Simulation summary

compound & symmetry & functional & remark & Pugh's ductility index (B/G) & longitudinal sound velocity [km s⁻¹] & v$_t$ [km s⁻¹] & mean acoustic wave velocity [km s⁻¹] & T$_{Debye}$ [K] & κ$_L$,min [W/(m K)] \\
\hline
orthorhombic Pd$_2$LaCaGe$_4$ & Amm2, #38 & r2SCAN meta-GGA & metallic, and in good metals electrons carry most of the heat & 2.83 & 4.33 & 2.12 & 2.38 & 258 & 0.63 \\
monoclinic Y$_3$Si$_2$O$_6$Cl$_5$ & C2/m, #12 & r2SCAN meta-GGA & - & 1.98 & 5.59 & 3.07 & 3.42 & 379 & 0.90 \\
orthorhombic ZnBa$_2$As$_2$ & Ibam, #72 & r2SCAN+rVV10 & - & 1.95 & 3.67 & 2.03 & 2.26 & 216 & 0.44 \\
SmCuO2 & R-3m & r2SCAN meta-GGA & - & 3.92 & 5.15 & 2.25 & 2.54 & 297 & 0.83 \\
orthorhombic In$_2$PdSc & Cmcm, #63 & r2SCAN meta-GGA & metallic, and in good metals electrons carry most of the heat & 2.69 & 4.35 & 2.17 & 2.43 & 264 & 0.64 \\
monoclinic RhRu$_2$ & C2/m, #12 & r2SCAN meta-GGA & metallic, and in good metals electrons carry most of the heat & 1.93 & 6.59 & 3.65 & 4.07 & 508 & 1.4 \\
cubic Bi$_{12}$InIr$_4$ & Im$\bar{3}$, #204 & r2SCAN+rVV10 & metallic, and in good metals electrons carry most of the heat & 2.04 & 3.47 & 1.89 & 2.10 & 209 & 0.45 \\
Nb2Se3S & P-6m2 & r2SCAN+rVV10 & metallic, and in good metals electrons carry most of the heat & 1.83 & 3.75 & 2.11 & 2.34 & 249 & 0.57 \\
ErB2C2 & P4/mbm, no. 127 & r2SCAN meta-GGA & metallic, and in good metals electrons carry most of the heat & 1.43 & 7.22 & 4.34 & 4.80 & 666 & 1.9 \\
orthorhombic C$_4$H$_4$CuN$_4$O$_6$ & Pmna, #53 & r2SCAN+rVV10 & - & 2.09 & 4.57 & 2.47 & 2.76 & 378 & 1.1 \\
monoclinic UBa$_2$Cs$_3$S$_6$ & C2/m, #12 & r2SCAN+rVV10 & - & 1.90 & 3.54 & 1.97 & 2.19 & 202 & 0.40 \\
hexagonal InPdU & P$\bar{6}$2m, #189 & r2SCAN meta-GGA & metallic, and in good metals electrons carry most of the heat & 2.80 & 3.46 & 1.70 & 1.91 & 202 & 0.48 \\